When Sc4C [Cmce] is calculated with r²SCAN, the electronic DOS in a window of about ±0.2 eV centered on the Fermi energy is 1.566 states/eV per atom.
We ran BEEF-vdW on Rh2ZnPdBi8 [Cmmm] and found that its electronic DOS in a window of about ±0.4 eV centered on the Fermi energy is 0.433 states/eV per atom.
When Sr2Ni3ZnGa4 [P-4m2] is calculated with r²SCAN, the electronic DOS in a window of about ±0.2 eV centered on the Fermi energy is 0.624 states/eV per atom, the arithmetic mean of the Voigt and Reuss shear moduli is 25.57 GPa, the Young's modulus E in the Hill approximation is 69.35 GPa, the elastic stiffness coefficient c11 is 129.2 GPa, the elastic stiffness coefficient c12 is 36.85 GPa and the elastic stiffness coefficient c13 is 73.63 GPa.
We ran PET-OMat-S (machine-learned potential) on FeNiSi [P63/mmc] and found that its arithmetic mean of the Voigt and Reuss shear moduli is 61.63 GPa, its Young's modulus E in the Hill approximation is 166.3 GPa, its elastic stiffness coefficient c11 is 289.8 GPa, its elastic stiffness coefficient c12 is 178.9 GPa, its elastic stiffness coefficient c13 is 101.7 GPa and its elastic stiffness coefficient c33 is 317.4 GPa.
When NaAlSe2 [I-42d] (-0.8% uniaxial strain along [110]) is calculated with HSE06, the cell length a is 6.558 angstrom, the length of lattice vector c is 9.839 angstrom, the theoretical density is 3.264 g/cm^3, the mean nearest-neighbour distance is 2.516 angstrom, the minimum first-shell distance around Na is 2.895 angstrom and the longest Na–X distance (X = first-shell neighbor) is 2.900 angstrom.
We ran SOGGA on Ta4FeP [P4/mcc] and found that its electronic DOS in a window of about ±0.4 eV centered on the Fermi energy is 0.829 states/eV per atom.
When Sc6Bi2P [P-62m] is calculated with MACE-MPA-0 (machine-learned potential), the K_0 is 68 GPa.
We ran PBEsol on Rh8Au [I4/mmm] (lattice fixed to that of Rh8Ni) and found that its mean nearest-neighbour distance is 2.597 angstrom and its Au-site bond length averaged over the 12 nearest neighbours is 2.688 angstrom.